DFT results

With rev-vdW-DF2//r2SCAN+rVV10, we obtain for the reaction MoO2Cl2 → MoO2Cl* + Cl* (with one of the surface's O pulled off it and onto the Mo in the product's settled form) on F-terminated amorphous HfO₂ (6.7 F nm⁻²) (in-plane cell area 1.19 nm²) (remark: r2SCAN+rVV10 missed its lab check on barriers; includes a rearrangement of the surface; one patch of a glass that a learned potential made; the slab has a lower form) an activation energy Ea referenced to the adsorbed state of 0.59 eV. With RPBE//r2SCAN+rVV10, we obtain for the reaction Ru(PhEt)(Et-chd) → Ru(PhEt)* + Et-chd* (Ru(PhEt)(Et-chd) = (1-ethyl-1,4-cyclohexadiene)(ethylbenzene)ruthenium) on bare Cu(111) surface (in-plane cell area 1.48 nm²) (remark: r2SCAN+rVV10 missed its lab check on barriers; a higher saddle may lie on the way; its electronic state is in doubt; the path was followed in a higher electronic state; the saddle covers only part of the step; the saddle may be that of another motion) an activation energy Ea referenced to the adsorbed state of 1.46 eV and an apparent barrier (transition state vs. separated reactants) of 2.14 eV. Calculations on the reaction Co(CO)2* + H2 → CoH(CO)2* + H* (with that H on an atom that held the fragment) on amorphous SiO₂ carrying chemisorbed O-Co(CO)₂* (from CoCp(CO)2 + O-H*, CpH eliminated), 4.1 OH per nm² (in-plane cell area 1.45 nm²) with r2SCAN+rVV10 (remark: not checked against measurements; a higher saddle may lie on the way; a lower path may exist; one patch of a glass that a learned potential made; other bonds change too; the precursor's own reaction is doubtful; the slab has a lower form) yield an activation energy Ea referenced to the adsorbed state of 0.78 eV and an apparent barrier (transition state vs. separated reactants) of 0.74 eV. Calculations on the reaction GeCl4 → GeCl3* + Cl* (opening one of the surface's Si-Si bonds) on H-passivated Si(110) with a single H bonded to every outermost Si atom (in-plane cell area 1.25 nm²) with r2SCAN+rVV10 (remark: this method missed its lab check on barriers; a lower path may exist; a structure isn't fully relaxed) yield an activation energy Ea referenced to the adsorbed state of 2.98 eV and an apparent barrier (transition state vs. separated reactants) of 2.67 eV. With HSE06-D3(BJ)//r2SCAN+rVV10, we obtain for the reaction C4H11O3Si* + H2 → Si(nBu)(OH)3 + H* at a full inhibitor layer of butyltrihydroxysilane (bound by Si(nBu)(OH)3 + OH* → SiC4H11O3* + H2O; 3.6 per nm²) on amorphous Al₂O₃ surface with an OH density of 7.2 nm⁻² (in-plane cell area 1.11 nm²) (remark: r2SCAN+rVV10 missed its lab check on layers' densities and losses; one patch of a glass that a learned potential made; the slab has a lower form) an activation energy Ea referenced to the adsorbed state of 2.18 eV, an apparent barrier (transition state vs. separated reactants) of 2.16 eV, a ΔE, separated reactants → adsorbed products of 1.60 eV, an energy of the separated products relative to the separated reactants of 2.89 eV and an energy of desorption of the volatile product of 1.29 eV. With r2SCAN+rVV10, we obtain for the reaction C8H17S* → C8H16 + SH* at a full inhibitor layer of 1-octanethiol (bound by OctSH → C8H17S* + ½ H2; 5.7 per nm²) on bare Ru(0001) surface (in-plane cell area 1.57 nm²) (remark: this method missed its lab check on layers' densities and losses) an activation energy (E_act) of 1.63 eV, an energy change of reaction, with the products still adsorbed of 1.22 eV, a reaction energy with products at infinite separation of 2.44 eV and an energy of desorption of the volatile product of 1.21 eV. With r2SCAN+rVV10, we obtain for the reaction Mn(EtCp)2 → Mn(EtCp)* + EtCp* (Mn(EtCp)2 = bis(ethylcyclopentadienyl)manganese) on clean TiN(100) surface (in-plane cell area 1.16 nm²) (remark: this method missed its lab check on barriers; a higher saddle may lie on the way; a lower path may exist; a structure isn't fully relaxed; crowded by its periodic images; the adsorbed molecule has a nearly broken bond) an activation energy Ea referenced to the adsorbed state of 0.03 eV. Calculations on the reaction C3H9Si* + H2 → C3H10Si + H* at a full inhibitor layer of (diethylamino)trimethylsilane (bound by SiMe3(NEt2) → C4H10N* + SiC3H9*; 1.3 per nm²) on bare Mo(110) surface (in-plane cell area 1.54 nm²) with optB88-vdW//r2SCAN+rVV10 (remark: r2SCAN+rVV10 missed its lab check on layers' densities and losses; a barrierless path may exist; a lower path may exist; the saddle may be that of another motion) yield an activation energy Ea referenced to the adsorbed state of 0.68 eV and an apparent barrier (transition state vs. separated reactants) of 0.57 eV. Calculations on the reaction C4H9S* → C4H8 + SH* at a full inhibitor layer of butanethiol (bound by BuSH → C4H9S* + ½ H2; 5.7 per nm²) on bare Ir(111) surface (in-plane cell area 1.59 nm²) with r2SCAN+rVV10 (remark: this method missed its lab check on layers' densities and losses; a structure isn't fully relaxed) yield an activation energy (E_act) of 1.59 eV. With r2SCAN+rVV10, we obtain for the reaction Ru(acac)2(CO)2 → Ru(acac)2(CO)* + CO (Ru(acac)2(CO)2 = bis(acetylacetonato)dicarbonylruthenium) on amorphous TiO₂ surface with an OH density of 4.1 nm⁻² (in-plane cell area 1.46 nm²) (remark: this method missed its lab check on barriers; a lower, reacted state exists; one patch of a glass that a learned potential made) an activation energy Ea referenced to the adsorbed state of 1.55 eV. Calculations on the reaction O-H* + MoCl5 → O-MoCl4* + HCl at a full inhibitor layer of butanethiol (bound by BuSH + OH* → C4H9S* + H2O; 5.8 per nm²) on OH-terminated hexagonal La₂O₃(0001) at a coverage of 10.0 OH nm⁻² (in-plane cell area 1.20 nm²) with HSE06-D3(BJ)//r2SCAN+rVV10 (remark: not checked against measurements; from a constrained structure, not a true saddle; its electronic state is in doubt; the slab has a lower form; the surface has many forms, and lower ones may exist) yield an activation energy Ea referenced to the adsorbed state of 4.09 eV. Calculations on the reaction [C2H3O2]* + HfCl4 → Cl* + [C2H3O2]HfCl3* at a full inhibitor layer of acetic acid (bound by AcOH → C2H3O2* + ½ H2; 5.2 per nm²) on clean distorted cubic-phase TaN(100) (in-plane cell area 1.54 nm²) with r2SCAN+rVV10 (remark: not checked against measurements; its electronic state is in doubt; the ideal slab's distortion is peculiar to this cell) yield an activation energy Ea referenced to the adsorbed state of 0.82 eV. Calculations on the reaction Mo(CO)6 → Mo(CO)5* + CO on hydroxylated w-ZnO(0001) with 5.6 bridging OH nm⁻² (in-plane cell area 1.08 nm²) with ωB97M-V//r2SCAN+rVV10 (remark: r2SCAN+rVV10 missed its lab check on barriers; the polar slab has an unscreened field) yield an activation energy Ea referenced to the adsorbed state of 1.04 eV and an apparent barrier (transition state vs. separated reactants) of 0.45 eV. Calculations on the reaction Ge-H* + MoO2Cl2 → Ge-(MoO2Cl2·H)* on Si₀.₅Ge₀.₅(100) with Si–Ge dimers each carrying OH on the Si and H on the Ge, the OH alternating sides along the row (in-plane cell area 1.22 nm²) with HSE06-D3(BJ)//r2SCAN+rVV10 (remark: r2SCAN+rVV10 missed its lab check on barriers; a lower, reacted state exists; one random arrangement of the alloy) yield an activation energy Ea referenced to the adsorbed state of 0.77 eV. With rev-vdW-DF2//r2SCAN+rVV10, we obtain for the reaction N-H* + HfCp(NMe2)3 → N-Hf(C5H5)(NMe2)2* + HNMe2 (HfCp(NMe2)3 = (cyclopentadienyl)tris(dimethylamido)hafnium) on β-Si₃N₄(0001) covered with Cl (6.0 nm⁻²) and NH (6.0 nm⁻²) (in-plane cell area 1.50 nm²) (remark: r2SCAN+rVV10 missed its lab check on barriers; a higher saddle may lie on the way; an unconfirmed saddle) an activation energy Ea referenced to the adsorbed state of 3.34 eV and an apparent barrier (transition state vs. separated reactants) of 2.81 eV. Calculations on the reaction Ru(EtCp)2 → Ru(EtCp)* + EtCp* (Ru(EtCp)2 = bis(ethylcyclopentadienyl)ruthenium) at a full inhibitor layer of bis(dimethylamino)dimethylsilane (bound by SiMe2(NMe2)2 → SiC6H17N2* + ½ H2; 0.7 per nm²) on bare Co(0001) surface (in-plane cell area 1.47 nm²) with optB88-vdW//r2SCAN+rVV10 (remark: not checked against measurements; from a constrained structure, not a true saddle; the inhibitors move aside, over an unknown barrier) yield an activation energy Ea referenced to the adsorbed state of 0.61 eV. With HSE06-D3(BJ)//r2SCAN+rVV10, we obtain for the reaction O-H* + Ru(cymene)(chd) → O-Ru(cymene)(chd·H)* (Ru(cymene)(chd) = (1,3-cyclohexadiene)(p-cymene)ruthenium) on amorphous Ta₂O₅ surface with an OH density of 4.7 nm⁻² (in-plane cell area 1.27 nm²) (remark: r2SCAN+rVV10 missed its lab check on barriers; a lower path may exist; one patch of a glass that a learned potential made; the slab has a lower form) an activation energy Ea referenced to the adsorbed state of 1.04 eV and an apparent barrier (transition state vs. separated reactants) of -0.68 eV. With rev-vdW-DF2//r2SCAN+rVV10, we obtain for the reaction Ge-H* + AsH3 → Ge-AsH2* + H2 on Ge(100)-2×1:H, with a single H on every dimer atom (in-plane cell area 1.28 nm²) (remark: r2SCAN+rVV10 missed its lab check on barriers; a lower path may exist) an activation energy Ea referenced to the adsorbed state of 1.61 eV and an apparent barrier (transition state vs. separated reactants) of 1.42 eV. With HSE06-D3(BJ)//r2SCAN+rVV10, we obtain for the reaction MoCl5 → MoCl4* + Cl* at a full inhibitor layer of bis(dimethylamino)dimethylsilane (bound by SiMe2(NMe2)2 + H* → SiC4H12N* + C2H7N; 2.0 per nm²) on Mo native oxide, modeled as a-MoO₃ with 4.1 OH/nm² (in-plane cell area 1.46 nm²) (remark: not checked against measurements; a structure isn't fully relaxed; an unconfirmed saddle; its electronic state is in doubt; one patch of a glass that a learned potential made) an activation energy Ea referenced to the adsorbed state of 0.39 eV. With optB88-vdW//r2SCAN+rVV10, we obtain for the reaction Ru(acac)3 → Ru(acac)2* + acac* (Ru(acac)3 = tris(acetylacetonato)ruthenium) on hydroxylated monoclinic ZrO2(-111), with 4.5 bridging OH per nm² (1.33 nm² cell) (remark: r2SCAN+rVV10 missed its lab check on barriers; a lower, reacted state exists) an activation energy Ea referenced to the adsorbed state of 0.87 eV. With r2SCAN+rVV10, we obtain for the reaction CHO2* + H2 → HCOOH + H* at a full inhibitor layer of HCOOH (bound by HCOOH → CHO2* + ½ H2; 7.4 per nm²) on bare W(110) surface (in-plane cell area 1.48 nm²) (remark: this method missed its lab check on layers' densities and losses; a higher saddle may lie on the way) an activation energy Ea referenced to the adsorbed state of 0.96 eV and an apparent barrier (transition state vs. separated reactants) of 0.86 eV. With rev-vdW-DF2//r2SCAN+rVV10, we obtain for the reaction MoOF3* + H2 → MoHOF2* + HF on Cu₂O(100) with 5.6 bridging OH per nm² (a model of copper's native oxide), carrying the product of O-H* + MoOF₄ → O-MoOF₃* + HF (in-plane cell area 1.43 nm²) (remark: not checked against measurements; the precursor's own reaction is doubtful) an activation energy Ea referenced to the adsorbed state of 1.10 eV, an apparent barrier (transition state vs. separated reactants) of 1.03 eV, a ΔE, separated reactants → adsorbed products of 0.88 eV, an energy of the separated products relative to the separated reactants of 1.33 eV and an energy of desorption of the volatile product of 0.44 eV.